First-principles data

Compound, Symmetry, System, Theory, Remark, Result
PdSeO₃, -, "neutral Se vacancy (VSe) in a sheet, simulation box of 40 atoms", PBEsol+SOC, -, cell spin magnetic moment 1.996 μ_B; maximum local spin moment 0.390 μ_B; maximum magnitude of the site-projected orbital moment 0.049 μ_B
TlSe-type InGaTe2, I4/mcm, "Co substituting for Ga, 1 in 8", r²SCAN, "doubtful: the moment doesn't fit the electron count, so bands are partly filled on this k-mesh", cell spin magnetic moment 3.103 μ_B; maximum local spin moment 2.341 μ_B
CdO, R3m, "Cu-for-Cd substitution (CuCd) (site 2 of 3), site fraction 1/21", GGA-PBEsol, -, cell spin magnetic moment 1.074 μ_B; maximum local spin moment 0.597 μ_B
MoVSe₄, Pmma, "Bi-for-Se substitution (Bi_Se) (next to 1 Mo and 2 V), site fraction 1/16", rVV10, -, cell spin magnetic moment 0.000 μ_B; maximum local spin moment 0.000 μ_B
HfO2, P42/nmc, "Fe substituting for Hf, 12.5% Fe", Hartree-Fock, -, cell spin magnetic moment 4 μ_B; maximum local spin moment 4.370 μ_B
Co₂Ge₃O₈, C2/m, "Sb-for-Ge substitution (SbGe) (site 2 of 2), site fraction 1/6", r²SCAN+rVV10, -, cell spin magnetic moment 11.09 μ_B; maximum local spin moment 2.500 μ_B
RbCaH3, Pm-3m, "Ag substituting for Ca, 1 in 8", r²SCAN, -, cell spin magnetic moment 1 μ_B; maximum local spin moment 0.267 μ_B
Heusler TiCo₂Al, Fm-3m, "Cu-for-Ti substitution (CuTi), Cu doping level: 25%", r²SCAN, doubtful, cell spin magnetic moment 5.009 μ_B
Al2O3, Pm, "neutral Al vacancy (site 5 of 6), 30-atom cell", TASK, -, cell spin magnetic moment 3 μ_B; maximum local spin moment 0.672 μ_B
K3ScCl6, R-3, "Pb substituting for Sc, 1 in 4", r²SCAN, -, cell spin magnetic moment 1 μ_B; maximum local spin moment 0.222 μ_B
Ruddlesden-Popper SrGd₂Al₂O₇, -, "neutral Sr vacancy (VSr), simulation box of 48 atoms", GGA-PBEsol, -, cell spin magnetic moment 54 μ_B; maximum local spin moment 6.845 μ_B
NiC₄N₂H₈O₄, C2/m, "Cl-for-O substitution (ClO), site fraction 1/8", vdW-DF, -, cell spin magnetic moment 5 μ_B; maximum local spin moment 1.568 μ_B